Compound & Symmetry & Case & Functional & Remark & Result & experimental value \\
\hline
gas-phase reaction SiMe4 + H2S → SiMe3(SH) + CH4 & - & - & CCSD(T)//PBE0-D3(BJ) & not checked against measurements; the barrier from the reactants' complex may be much higher & one-step enthalpic barrier at 298 K, measured from the isolated reactants 223.4 kJ mol⁻¹ & - \\
acid–base equilibrium [Ru(NH3)3(H2O)3]²⁺ ⇌ H⁺ + [Ru(NH3)3(OH)(H2O)2]⁺ in aqueous medium & - & - & DLPNO-CCSD(T)/CBS//B3LYP-D4 plus ωB97M-V/SMD solvation with no outer waters and a literature proton hydration energy & the same calculation in ωB97M-V/SMD missed its lab check; the method's mean absolute error on like measurements is 4.4 log units & pKa value at 25 °C 15.1 & - \\
Ru2B3 & P6_3/mmc, #194 & - & RPBE & - & a 2.9325 Å; c-axis lattice parameter 12.8669 Å & a = 2.905, c = 12.81 Å (hexagonal) \\
one Li atom on free-standing pristine monolayer 1H-MoSe2 & - & where it lands, in a periodic sheet of 81 atoms & r2SCAN+rVV10 & the spin state depends on the k-mesh & HOMO energy relative to the vacuum level on the atom's side -3.71 eV; energy of the lowest unoccupied state referenced to the atom-side vacuum level -3.61 eV & - \\